Crystal; Symmetry; Functional; Result
AgC₂Rb; P4₂/mmc; a fit to the RPA's screening (on r2SCAN's bands); screening wavenumber 1.15 Å⁻¹
Cu₂S₂Zn; P3̄m1; HSEsol; enthalpy of formation -0.42 eV per atom
K2LiCoF6; C2/m; r2SCAN+U; volume 13.0 Å³/atom
PdTeI; P42/mmc; r2SCAN+rVV10; "modulus of rigidity 18 GPa; E-modulus 45 GPa"